Formula & Symmetry & Method & Colour CIELAB (L*) & Colour CIELAB (a*) & Colour CIELAB (b*) & Colour CIELAB (C*) \\
\hline
orthorhombic SnZn$_{2}$AuSr & Imm2, #44 & DFT-r2SCAN & 84 & 1 & 8 & 8 \\
orthorhombic GaIrEr & Pnma, #62 & DFT-r2SCAN & 77 & 0.00 & 1 & 1 \\
YScSbTe & R3m & r2SCAN+rVV10 & 67 & -2 & 1 & 2 \\
monoclinic In$_{2}$MgCa$_{2}$ & C2/m, #12 & DFT-r2SCAN & 82 & -2 & 10 & 11 \\
orthorhombic SnGaIn$_{2}$Ca & Cmcm, #63 & DFT-r2SCAN & 92 & -1 & 1 & 1 \\
monoclinic Sc$_{4}$GeSeS$_{2}$ & P2/m, #10 & DFT-r2SCAN & 67 & -4 & 5 & 6 \\
tetragonal AgCu$_{2}$Ca$_{5}$ & I4/mcm, #140 & DFT-r2SCAN & 87 & 0.00 & 6 & 6 \\
Gd$_{3}$CoNi & #12 & DFT-r2SCAN & 78 & 1 & 2 & 2 \\
tetragonal CuNi$_{2}$V & P4/mmm, #123 & DFT-r2SCAN & 82 & 0.00 & -3 & 3 \\
Sr2Pd3PtBi4 & P-4m2 & r2SCAN+rVV10 & 73 & 5 & 9 & 10 \\
tetragonal Ga$_{3}$AuBa$_{2}$Ge$_{4}$ & P$\bar{4}$m2, #115 & DFT-r2SCAN & 80 & -1 & 1 & 1 \\
hexagonal TlMgCe & P$\bar{6}$2m, #189 & DFT-r2SCAN & 81 & -1 & 4 & 4 \\